Calculated properties

| Formula | Case | Method | Remark | E$_{c}$ − ε(+/−) [eV] |
|---|---|---|---|---|
| F occupying the oxygen site in a-InGaZnO$_{4}$ cooled from the melt at 270 K/ps | O site with bonds of 1.84 Å to Ga, 1.98 and 2.15 Å to Zn and 2.20 Å to In before substitution | DD-PBE0 | a learned potential made the glass; not checked against measurements; one site in one model | 0.00 |